Calculated properties

Task: estimate the LAK result for C$_{30}$H$_{36}$Br$_{2}$N$_{2}$S$_{4}$ in P$\bar{1}$.
Answer: hole effective mass m$_{h}$* harmonically averaged over directions 4.560 m_e

Task: estimate the r2SCAN result for KCdCO$_{3}$F in P$\bar{6}$m2 (under an applied pressure of 6 GPa) (remark: doubtful).
Answer: hole effective mass m$_{h}$* harmonically averaged over directions 6.298 m_e

Task: estimate the PBEsol result for BaAl$_{2}$ZrO$_{6}$ in P2$_{1}$/c (under an applied pressure of 2.5 GPa).
Answer: hole effective mass m$_{h}$* harmonically averaged over directions 1.405 m_e

Q: What does rVV10 give for CH$_{3}$Cl in P2$_{1}$/c (under an applied pressure of 2 GPa) (remark: doubtful)?
A: The hole effective mass m$_{h}$* harmonically averaged over directions is 2.328 m_e.